Computed values

| Crystal | Symmetry | System | Method | Surface energy γ [J/m²] |
|---|---|---|---|---|
| Ta2Mo5 (10-11) surface | R-3m, No. 166 | 11.4 Å film | DFT (r2SCAN) | 3.44 |
| Pb4S2SeTe (100) surface | C2/m, No. 12 | 21.1 Å film | DFT (PBEsol) | 0.50 |
| AlB3P2As2 (11-20) surface | P3m1, No. 156 | 8.4 Å film | DFT (r2SCAN) | 0.57 |
| Ca6Mg5Al (001) surface | Immm, No. 71 | 8.2 Å film | PET-MAD-S 1.6 (machine-learned potential) | 0.62 |